At the B2GP-PLYP-D3(BJ)//ωB97X-D3(BJ) level, the gas-phase dissociative ionization e⁻ + WCpH → WH + Cp⁺ + 2 e⁻ (remark: not checked against measurements) shows a thermochemical threshold energy at 0 K of 12.64 eV.
At the CCSD(T)//ωB97X-D3(BJ) level, electron-impact cracking of BF₂(OH) gas to BF(OH)⁺ + F + 2e⁻ (remark: not checked against measurements) shows a thermochemical threshold energy at 0 K of 14.89 eV.
According to CCSD(T)//ωB97X-D3(BJ), the gas-phase dissociative ionization e⁻ + SiCl(OH)3 → SiCl(OH)2⁺ + OH + 2 e⁻ (remark: not checked against measurements) has a thermochemical threshold energy at 0 K of 12.94 eV.
At the B2GP-PLYP-D3(BJ)//ωB97X-D3(BJ) level, the gas-phase dissociative electron attachment e⁻ + Si2HCl5 → SiCl3SiHCl⁻ + Cl (parent molecule: pentachlorodisilane) (remark: not checked against measurements) shows a thermochemical threshold energy at 0 K of 1.74 eV.